DFT results

hexagonal ZnO(10-10)/trigonal Li2CeN2(0001) interface by r2SCAN+rVV10 -> W_sep 1.50 J m⁻², shortest interfacial contact distance 1.82 Å, interfacial dipole 2.63 eV